Simulation summary

Ti$_{2}$AlN MAX phase, O$_{i}^{×}$ defect, 32-atom supercell, elemental reference states; SevenNet-l3i5 (machine-learned potential); formation energy E$_{f}$ -2.78 eV
SnCdTe$_{2}$ (R$\bar{3}$m); PBEsol; length of lattice vector a 4.353 Å; cell parameter along the c axis 20.98 Å; density 7.039 g/cm3; average distance from each atom to its closest neighbor 3.037 Å; minimum distance between any two atoms 3.011 Å
alpha-PbO2-type TiO$_{2}$, (010) face, 10.9 Å thick film; LDA; surface formation energy 1.26 J m-2; vs measured: TiO2 (rutile, P42/mnm): mean surface energy = 2.2 J/m² (calorimetry)
Mg6CdZnSe8 (Cmmm), Na substituting for Mg (site 2 of 2), 1 in 12; LDA; length of lattice vector a 7.634 Å; b 21.75 Å; cell parameter along the c axis 3.830 Å; average nearest-neighbor distance at the 6-coordinate dopant site 2.811 Å; change in average atomic volume 0.726 %
MgSb$_{2}$O$_{6}$ (C2/m); PBE; electron band mass 0.23 m_0
Cs$_{4}$Ga$_{3}$BSe$_{12}$ (P1); HSE06@PBE; calculated VBM–CBM gap 2.57 eV
Sc$_{3}$In$_{2}$N$_{5}$ (Immm), (010) face, 9.1 Å thick film; PBEsol; ionization potential (IP) 4.05 eV
4H-Ag (P63/mmc), (0001) surface, 4.8 Å film; PBE; average distance from each atom to its closest neighbor 2.914 Å; vertical distance between the film's topmost and bottommost nuclei 2.376 Å; minimum distance between any two atoms 2.914 Å